DFT results

crystal & case & functional & remark & result \\
\hline
*SiCl$_2$CH$_2$CHCH$_2$ decomposition to *CH$_2$CHCH$_2$ + *SiCl$_2$ over the Ni/Si-terminated (010) facet of NiSi (lattice constants b < a < c) & - & harmonic transition-state theory on rev-vdW-DF2 & this method missed its lab check on barriers; the saddle has no imaginary mode on a rigid slab & log10 of the forward rate constant in s⁻¹ (200 °C) 1.4; log10 of the forward rate constant in s⁻¹ (300 °C) 3.3; log10 of the forward rate constant in s⁻¹ (400 °C) 4.7; log10 of the backward rate constant in s⁻¹ (300 °C, per site at unit coverages) 4.1 \\
aqueous conversion of [AsO2(HPO4)(OH)]²⁻ (tetrahedral, singlet, ligand bound by 1 phosphoryl O, protonated at phosphoryl O) to [As(PO4)(OH)4]²⁻ (trigonal bipyramidal, singlet, ligand bound by 1 phosphoryl O) & balanced by liquid water; ligand, in any protonation state: phosphate & r2SCAN-D4/SMD//B3LYP-D4 with no outer waters & not checked against measurements & standard Gibbs energy change at 25 °C 20.9 kJ/mol \\